Computed values

Task: estimate the PBE result for MgZnF4 (space group I41/amd).
Answer: formation energy per atom -2.77 eV per atom

Q: What does PBE give for ordered Mg0.5Hg0.5Se0.25Te0.75 (space group Fmm2)?
A: The average electron effective mass is 0.07 m_e.